compound, symmetry, system, theory, remark, result
GaAlP2, P3m1, -2% biaxial strain in the (0001) plane, LDA, -, direction-averaged hole mass mh (harmonic mean) 0.323 m_0; ΔE vs. the undeformed cell 10.72 meV atom⁻¹; average in-plane stress (tensile positive) -4.315 GPa
C6H4ClN3, P-1, -, r2SCAN+rVV10, doubtful, direction-averaged hole mass mh (harmonic mean) 4.028 m_0
Lu2Hf2O7, C2/m, -, LAK, -, direction-averaged hole mass mh (harmonic mean) 1.730 m_0
α-tetrathiafulvalene (C6H4S4), P21/c, at 1.5 GPa, rVV10, -, direction-averaged hole mass mh (harmonic mean) 1.787 m_0
CdHgZn4Te6, P3m1, -, r2SCAN, -, direction-averaged hole mass mh (harmonic mean) 0.264 m_0
CsRbCa2Sb2, P4mm, on the lattice of CsRbCa2Bi2, r2SCAN+D3(BJ), -, direction-averaged hole mass mh (harmonic mean) 2.558 m_0
C11H8BrN3O, P-1, -, rev-vdW-DF2, doubtful, direction-averaged hole mass mh (harmonic mean) 2.901 m_0
K4InBrCl4, Cm, -, PBEsol, -, direction-averaged hole mass mh (harmonic mean) 0.875 m_0